Simulation summary

optB88-vdW//rev-vdW-DF2 predicts that the dissociation of adsorbed CH₃CHCH₃ into adsorbed CH₃CCH₃ and H on Si/Ti-terminated C54 TiSi₂(131) (a < b < c setting) (remark: the same calculation in rev-vdW-DF2 missed its lab check) has an activation energy from the adsorbed reactant of 0.78 eV.
rev-vdW-DF2 predicts that the elementary step *Si(CH₃)₂(OC(CF₃)(CHC(CF₃)(O))) → *Si(CH₃)(OC(CF₃)(CHC(CF₃)(O))) + *CH₃ over Ir(111) (remark: this method missed its lab check) has an activation energy from the adsorbed reactant of 0.38 eV.
optB88-vdW//rev-vdW-DF2 predicts that the loss of one F atom from adsorbed Al(CH₃)F₂ to the Mo(111) surface, leaving Al(CH₃)F* and F* (remark: the same calculation in rev-vdW-DF2 missed its lab check) has an activation energy from the adsorbed reactant of 0.84 eV and a TS energy vs. gas-phase reactant of -2.11 eV.
RPBE//rev-vdW-DF2 predicts that the reaction cyclo[C(CH(CH)(CH2))CCHC(CH3)(O)CCH]* → CH3C(O)CCHC(CCH)CH(CH)CH2* on Ru(10-15) has an activation energy from the adsorbed reactant of 1.00 eV.